{"compound": "SnSiO4", "space_group": "C2", "system": "uniaxially strained by +3% along [001]", "method": "DFT-PBE", "m_e* [m0]": 0.66}
{"compound": "Pb2HfTiO6", "space_group": "P4mm", "method": "DFT (LDA)", "mean atomic volume [A^3/atom]": 12.8}